LaPtAl3 (space group I4mm) by HSE06 => E_form -0.98 eV per atom